DFT results

According to PBEsol, interstitial fluorine at the (103)/[010] symmetric tilt boundary in WSi2 (C11b structure) (one solute atom per 1.00 nm²) (remark: not checked against measurements) has a free-surface minus interface segregation energy per solute atom (Rice-Wang, negative = embrittling), with the most stable site on either fracture surface of -5.01 eV.
At the PBEsol level, O at the Σ7 (21-30)[0001] symmetric tilt grain boundary in hcp Ru (one solute atom per 0.61 nm²) (remark: only its sign in r2SCAN was checked against measurements; the host has moments that may be an artifact) shows a Rice-Wang embrittlement energy per solute atom, signed negative for embrittlers and positive for cohesion enhancers, solute not redistributed after cleavage of -2.06 eV.
At the PBEsol level, Cu solute at the Σ9(221)[1-10] STGB in fcc Al (one solute atom per 0.96 nm²) (remark: only its sign in r2SCAN was checked against measurements) shows a free-surface minus interface segregation energy per solute atom (Rice-Wang, negative = embrittling), with the most stable site on either fracture surface of 0.29 eV.
According to r²SCAN, Zn at the Σ3 (111)[1-10] symmetric tilt grain boundary of bcc Mo (one solute atom per 0.69 nm²) (remark: only its sign was checked against measurements) has a Rice-Wang embrittlement energy per solute atom, signed negative for embrittlers and positive for cohesion enhancers, solute not redistributed after cleavage of -0.67 eV and a change in the Griffith work of interfacial separation due to the solute (solute left at the site where cleavage finds it) of -0.16 J/m².
At the r²SCAN level, N segregated at the Σ5 (310)[001] symmetric tilt grain boundary in fcc Rh (one solute atom per 0.91 nm²) (remark: only its sign was checked against measurements) shows a Rice-Wang embrittlement energy per solute atom, signed negative for embrittlers and positive for cohesion enhancers, solute not redistributed after cleavage of -1.05 eV and a change in the Griffith work of interfacial separation due to the solute (solute left at the site where cleavage finds it) of -0.18 J/m².
At the PBEsol level, F at the Cu(111)/Ru(0001) coincidence interface (one solute atom per 0.72 nm², matched at 13:12 surface cells, rotated by 16.1°, Ru strained by -2.7% and -2.7%) (remark: the same calculation in r2SCAN missed its lab check; an idealized interface, with no sites tried inside the Ru; the conductor would break within itself first) shows a change in Griffith work of interfacial separation per solute atom (Rice-Wang, negative if embrittling), solute on the ruthenium fracture surface of -2.03 eV.
At the RPBE level, Al segregant at the Ti-terminated Ir(111)/TiN(111) coincidence interface (one solute atom per 1.02 nm², matched at 16:13 surface cells, rotated by 13.9°, TiN strained by 0.8% and 0.8%) (remark: the same calculation in r2SCAN missed its lab check; an idealized interface, with no sites tried inside the TiN; the conductor would break within itself first) shows a change in Griffith work of interfacial separation per solute atom (Rice-Wang, negative if embrittling), solute on the iridium fracture surface of -0.40 eV.
According to PBEsol, Cl at the Ir(111)/bcc Ta(110) coincidence interface (one solute atom per 0.77 nm², matched at 6:5 surface cells, rotated by 19.5°, Ta strained by 0.8% and -1.3%) (remark: the same calculation in r2SCAN missed its lab check; an idealized interface, with no sites tried inside the Ta; the conductor would break within itself first) has a change in Griffith work of interfacial separation per solute atom (Rice-Wang, negative if embrittling), solute on the tantalum fracture surface of -5.44 eV.
According to r²SCAN, Ti_Cu at the (112)[1-10] symmetric tilt grain boundary in θ-CuAl2 (one solute atom per 0.83 nm²) (remark: not checked against measurements; the fracture surfaces are metastable) has a free-surface minus interface segregation energy per solute atom (Rice-Wang, negative = embrittling), with the most stable site on either fracture surface of 0.24 eV, a ΔW_sep (solute at its lowest-energy fracture-surface site) of 0.05 J/m² and an energy to transfer the solute from a substitutional site in bulk CuAl2 to its most stable site on either fracture surface of -1.20 eV.
According to r²SCAN, S substituting for Ni at the Σ9 (221)[1-10] symmetric tilt grain boundary in CsCl-type NiAl (one solute atom per 0.74 nm²) (remark: not checked against measurements; the cut leaves faces that lie above the crystal's plain ones) has a free-surface minus interface segregation energy per solute atom (Rice-Wang, negative = embrittling), with the most stable site on either fracture surface of -3.46 eV, a ΔW_sep (solute at its lowest-energy fracture-surface site) of -0.75 J/m² and an energy to transfer the solute from a substitutional site in bulk NiAl to its most stable site on either fracture surface of -4.74 eV.
According to r²SCAN, H at the Cu(111)/Ti(0001) coincidence interface (one solute atom per 0.66 nm², matched at 4:3 surface cells, rotated by 30°, Ti strained by -0.6% and -0.6%) (remark: this method missed its lab check; an idealized interface, with no sites tried inside the Ti; the conductor would break within itself first) has a change in Griffith work of interfacial separation per solute atom (Rice-Wang, negative if embrittling), solute on the copper fracture surface of 0.14 eV and a segregation-induced change in ideal work of fracture per unit area, solute ending up on the Cu fracture surface of 0.03 J/m².
According to r²SCAN, interstitial F at the Σ11 (113)[1-10] symmetric tilt grain boundary in fluorite CoSi2 (one solute atom per 0.94 nm²) (remark: not checked against measurements; the host has moments that may be an artifact; the fracture surfaces are metastable) has a Rice-Wang embrittlement energy per solute atom, signed negative for embrittlers and positive for cohesion enhancers, solute not redistributed after cleavage of -1.99 eV, a change in the Griffith work of interfacial separation due to the solute (solute left at the site where cleavage finds it) of -0.34 J/m² and an E_seg^FS of an interstitial solute from bulk CoSi2, solute kept at its as-cleaved position (negative = bound) of -4.77 eV.
At the RPBE level, F at the Ru(0001)/TiN(111) coincidence interface with Ti-terminated TiN (one solute atom per 1.01 nm², matched at 16:13 surface cells, rotated by 13.9°, TiN strained by 0.3% and 0.3%) (remark: the same calculation in r2SCAN missed its lab check; an idealized interface, with no sites tried inside the TiN; the conductor would break within itself first) shows a change in Griffith work of interfacial separation per solute atom (Rice-Wang, negative if embrittling), solute on the ruthenium fracture surface of -1.74 eV.
According to rev-vdW-DF2, interstitial H at the coincidence interface of Al-terminated θ-CuAl2(001) with two sheets of graphene (one solute atom per 1.08 nm², matched at 3:20 surface cells, rotated by 15°, graphene strained by 3.5% and -0.4%) (remark: the same calculation in r2SCAN missed its lab check; an idealized interface, with no sites tried inside the graphene) has a Rice–Wang ΔW_sep per solute atom (solute on the graphene fracture surface, < 0 if embrittling) of 1.34 eV.
At the RPBE level, Si substituting for Cu at the coincidence interface of Al-terminated θ-CuAl2(001) with TiN(001) (one solute atom per 0.72 nm², matched at 1:4 surface cells, rotated by 0°, TiN strained by 0.3% and 0.3%) (remark: the same calculation in r2SCAN missed its lab check; an idealized interface, with no sites tried inside the TiN) shows a Rice-Wang strengthening energy per solute atom (positive = strengthening, negative = embrittling), solute remaining on the CuAl2 surface of -0.34 eV.
At the r²SCAN level, B at the Rh(111)/N-terminated wurtzite AlN(000-1) coincidence interface (one solute atom per 0.75 nm², matched at 4:3 surface cells, rotated by 30°, AlN strained by -0.1% and -0.1%) (remark: this method missed its lab check; an idealized interface, with no sites tried inside the AlN; includes a transfer of charge that parted faces wouldn't have) shows a Rice-Wang strengthening energy per solute atom (positive = strengthening, negative = embrittling), solute remaining on the AlN surface of -2.73 eV and a change in ideal work of separation per unit area on solute segregation, solute remaining on the AlN surface of -0.58 J/m².
According to r²SCAN, interstitial N at the (011) twin boundary in MnP-type NiSi (one solute atom per 0.66 nm²) (remark: not checked against measurements) has a free-surface minus interface segregation energy per solute atom (Rice-Wang, negative = embrittling), with the most stable site on either fracture surface of -1.68 eV, a ΔW_sep (solute at its lowest-energy fracture-surface site) of -0.41 J/m² and a solute segregation energy to the free surface of NiSi, interstitial bulk reference, most favourable site on either fracture surface (negative favours segregation) of -1.93 eV.
At the RPBE level, Mn at the Σ5 (001) twist GB in fcc Ir (one solute atom per 0.74 nm²) (remark: only its sign in r2SCAN was checked against measurements) shows a free-surface minus interface segregation energy per solute atom (Rice-Wang, negative = embrittling), with the most stable site on either fracture surface of 0.03 eV.
At the PBEsol level, S segregated at the Σ7 (321)[-111] symmetric tilt grain boundary in fcc Cu (one solute atom per 0.96 nm²) (remark: only its sign in r2SCAN was checked against measurements) shows a Rice-Wang embrittlement energy per solute atom, signed negative for embrittlers and positive for cohesion enhancers, solute not redistributed after cleavage of -1.35 eV.
At the RPBE level, phosphorus substituted for aluminum at the coincidence interface of NiAl(110) and oxygen-terminated alpha-quartz SiO2(0001) (one solute atom per 1.74 nm², matched at 15:8 surface cells, rotated by 30°, SiO2 strained by 2.9% and 0.8%) (remark: the same calculation in r2SCAN missed its lab check; an idealized interface, with no sites tried inside the SiO2; the partner has distorted; the conductor would break within itself first; the fracture surfaces are metastable; the bare oxygen-rich face may have a lower form) shows a Rice-Wang strengthening energy per solute atom (positive = strengthening, negative = embrittling), solute remaining on the NiAl surface of -1.09 eV.
According to rev-vdW-DF2, S substituting for Co at the coincidence interface of Si-terminated CoSi2(111) with two sheets of graphene (one solute atom per 1.10 nm², matched at 3:7 surface cells, rotated by 10.9°, graphene strained by 0.1% and 0.1%) (remark: the same calculation in r2SCAN missed its lab check; an idealized interface, with no sites tried inside the graphene) has a Rice–Wang ΔW_sep per solute atom (solute on the graphene fracture surface, < 0 if embrittling) of 3.78 eV.
According to PBEsol, interstitial O at the coincidence interface of C54 TiSi2(001) with bcc Ta(110) (one solute atom per 1.18 nm², matched at 6:15 surface cells, rotated by 10.7°, Ta strained by 1.6% and 0.2%, with a the shortest axis and c the longest) (remark: the same calculation in r2SCAN missed its lab check; an idealized interface, with no sites tried inside the Ta; the conductor would break within itself first) has a Rice-Wang strengthening energy per solute atom (positive = strengthening, negative = embrittling), solute remaining on the TiSi2 surface of -0.65 eV.
According to r²SCAN, interstitial O at the metastable form of the coincidence interface of IrAl(110) with O-terminated α-quartz SiO2(0001) (one solute atom per 1.27 nm², matched at 10:6 surface cells, rotated by 0°, SiO2 strained by 1.4% and -0.6%) (remark: this method missed its lab check; an idealized interface, with no sites tried inside the SiO2; the partner has distorted; the clean interface may be only metastable; the host has moments that may be an artifact; the conductor would break within itself first; the fracture surfaces are metastable; the bare oxygen-rich face may have a lower form) has a Rice-Wang strengthening energy per solute atom (positive = strengthening, negative = embrittling), solute remaining on the IrAl surface of -1.94 eV and a change in ideal work of separation per unit area on solute segregation, solute remaining on the IrAl surface of -0.25 J/m².
At the PBEsol level, interstitial C at the coincidence interface of tetragonal MoSi2(110) with bcc Ta(110) (one solute atom per 1.06 nm², matched at 3:7 surface cells, rotated by 24.7°, Ta strained by 1.4% and -3.1%) (remark: the same calculation in r2SCAN missed its lab check; an idealized interface, with no sites tried inside the Ta; the conductor would break within itself first) shows a change in Griffith work of interfacial separation per solute atom (Rice-Wang, negative if embrittling), solute on the tantalum fracture surface of -0.66 eV.
At the RPBE level, Ag at the coincidence interface of Ru(0001) with β-Si3N4(0001) (one solute atom per 1.58 nm², matched at 25:3 surface cells, rotated by 30°, Si3N4 strained by 2.6% and 2.6%) (remark: the same calculation in r2SCAN missed its lab check; an idealized interface, with no sites tried inside the Si3N4; includes a transfer of charge that parted faces wouldn't have) shows a Rice-Wang strengthening energy per solute atom (positive = strengthening, negative = embrittling), solute remaining on the Si3N4 surface of 0.24 eV.
According to PBEsol, Co substituting for Al at the coincidence interface of RuAl(110) with Ti-terminated TiN(111) (one solute atom per 1.64 nm², matched at 13:21 surface cells, rotated by 11.3°, TiN strained by 1.7% and -1.2%) (remark: the same calculation in r2SCAN missed its lab check; an idealized interface, with no sites tried inside the TiN; the conductor would break within itself first) has a Rice-Wang strengthening energy per solute atom (positive = strengthening, negative = embrittling), solute remaining on the RuAl surface of 0.39 eV.
According to PBEsol, Ti at the coincidence-lattice interface between Cu(111) and Si-terminated 3C-SiC(111) (one solute atom per 0.72 nm², matched at 13:9 surface cells, rotated by 13.9°, SiC strained by -1.4% and -1.4%) (remark: the same calculation in r2SCAN missed its lab check; an idealized interface, with no sites tried inside the SiC; the conductor would break within itself first) has a change in Griffith work of interfacial separation per solute atom (Rice-Wang, negative if embrittling), solute on the copper fracture surface of 0.71 eV.
At the RPBE level, Mg at the coincidence interface of Cu(111) with Ti-terminated TiN(111) (one solute atom per 0.66 nm², matched at 4:3 surface cells, rotated by 30°, TiN strained by -2.4% and -2.4%) (remark: the same calculation in r2SCAN missed its lab check; an idealized interface, with no sites tried inside the TiN; the conductor would break within itself first) shows a Rice-Wang strengthening energy per solute atom (positive = strengthening, negative = embrittling), solute remaining on the TiN surface of -0.04 eV.
At the r²SCAN level, Sb substituting for Si at the (112)[1-10] symmetric tilt grain boundary in C11b MoSi2 (one solute atom per 0.82 nm²) (remark: not checked against measurements) shows a free-surface minus interface segregation energy per solute atom (Rice-Wang, negative = embrittling), with the most stable site on either fracture surface of -2.00 eV, a ΔW_sep (solute at its lowest-energy fracture-surface site) of -0.39 J/m² and an energy to transfer the solute from a substitutional site in bulk MoSi2 to its most stable site on either fracture surface of -2.90 eV.
According to RPBE, substitutional S on Si sites at the WSi2(110)/TaN(0001) interface (tetragonal WSi2, Ta-terminated WC-type TaN) (one solute atom per 0.71 nm², matched at 4:9 surface cells, rotated by 0.2°, TaN strained by 3.1% and 2.3%) (remark: the same calculation in r2SCAN missed its lab check; an idealized interface, with no sites tried inside the TaN; the conductor would break within itself first) has a Rice-Wang strengthening energy per solute atom (positive = strengthening, negative = embrittling), solute remaining on the TaN surface of -3.64 eV.
At the r²SCAN level, B-for-Si substitution at the Si-terminated CoSi2(111)/N-terminated TaN(0001) (WC-type) CSL interface (one solute atom per 0.86 nm², matched at 7:12 surface cells, rotated by 10.9°, TaN strained by -2.2% and -2.2%) (remark: this method missed its lab check; an idealized interface, with no sites tried inside the TaN; a lower structure may exist; the clean interface may be only metastable; the conductor would break within itself first; the fracture surfaces are metastable) shows a Rice-Wang strengthening energy per solute atom (positive = strengthening, negative = embrittling), solute remaining on the CoSi2 surface of 0.42 eV and a change in ideal work of separation per unit area on solute segregation, solute remaining on the CoSi2 surface of 0.08 J/m².
According to RPBE, interstitial B at the coincidence interface of NiAl(110) with Ru(0001) (one solute atom per 0.93 nm², matched at 8:15 surface cells, rotated by 30°, Ru strained by -0.2% and -2.2%) (remark: the same calculation in r2SCAN missed its lab check; an idealized interface, with no sites tried inside the Ru; the conductor would break within itself first) has a Rice-Wang strengthening energy per solute atom (positive = strengthening, negative = embrittling), solute remaining on the NiAl surface of 0.90 eV.